Simulation summary

At the GGA-PBEsol level, CrRu2ZnGa in Pmmn, #59 (SL with (m, n) = (2, 2)) shows a density of states within about 0.4 eV of the Fermi energy of 0.547 states/eV per atom, a spin polarisation in the vicinity of the Fermi level of 45.53 % and a largest local magnetic moment (spin contribution) of 1.261 μ_B.
At the r²SCAN level, ordered Zr0.5Hf0.5O2 in I41/a, #88 (remark: doubtful: a label or description may not fit the structure that was computed) shows an E_onset (α = 10 μm⁻¹) of 5.138 eV, an optical reflectivity at a wavelength of 589 nm of 14.82 %, an index of refraction at 589 nm of 2.252, an extinction coefficient at 589 nm of 0.000, an index of refraction at 193 nm of 3.030 and an extinction coefficient at 193 nm of 0.762.
According to B3LYP, chalcopyrite CuBSe2 in I-42d, #122 has an E_onset (α = 10 μm⁻¹) of 3.882 eV, an optical reflectivity at a wavelength of 589 nm of 23.47 %, an index of refraction at 589 nm of 2.879, an extinction coefficient at 589 nm of 0.000, an index of refraction at 193 nm of 2.066 and an extinction coefficient at 193 nm of 1.735.
According to HSE, ZnGeP2 in R3m, #160 (remark: doubtful: it includes the strain energy of another functional's geometry) has a formation enthalpy of -0.2 eV per atom. Experiment gives ZnGeP2 (I-42d) a formation enthalpy of -96.7 kJ/mol.
According to MACE-MPA-0 (machine-learned potential), ordered Ag2In0.5Ga0.5 in C2/m, #12 (SL with (m, n) = (2, 2)) has a bulk modulus B of 65 GPa.
At the r²SCAN level, NbMoN2 in P63/mmc, #194 shows a density of states within about 0.4 eV of the Fermi energy of 0.275 states/eV per atom.
According to mTASK, Zr3GaC in Cmcm has a density of states within about 0.4 eV of the Fermi energy of 0.537 states/eV per atom.
At the GGA-PBEsol level, Ca2Ni3CuGe2 in P3m1, #156 shows an elastic Debye temperature θD of 348.8 K.
According to MS0, GaPO4 in I-4, #82 has an E_onset (α = 10 μm⁻¹) of 6.877 eV, an optical reflectivity at a wavelength of 589 nm of 4.411 %, an index of refraction at 589 nm of 1.532, an extinction coefficient at 589 nm of 0.000, an index of refraction at 193 nm of 1.795 and an extinction coefficient at 193 nm of 0.025. Experiment gives GaPO4 (quartz type, P3121) a refractive index of 1.603 (at 589 nm).
According to r²SCAN, RuBC in Pmm2, #25 (SL with (m, n) = (1, 1)) has a density of states within about 0.4 eV of the Fermi energy of 0.642 states/eV per atom.
According to GGA-PBEsol, beta-W-type Nb3In has a formation enthalpy of 0.0 eV per atom.
According to GGA-PBEsol, Y2Co4SiGe in Amm2 (1 + 1 superlattice) has a formation enthalpy of -0.6 eV per atom.
At the PET-MAD-S 1.6 (machine-learned potential) level, Zr3CuAuIn in P4/mmm, #123 (SL with (m, n) = (1, 1)) shows a formation enthalpy of -0.3 eV per atom.
At the r2SCANh level, CaScCuSe3 in P21/m shows a computed VBM–CBM gap of 1.3 eV.
At the HSE level, ZnSiPSb in Cc shows a length of lattice vector a of 8.122 angstrom, a lattice constant b of 8.126 angstrom, a c of 6.792 angstrom, a D_calc of 4.465 g/cm³, an average nearest-neighbor distance of 2.372 angstrom and a β angle of the conventional unit cell of 125.2 deg.
At the GGA-PBEsol level, CsAuHgTeSe in Aem2, #39 (SL with (m, n) = (1, 1)) shows an average volume per atom of 33 Å³/atom.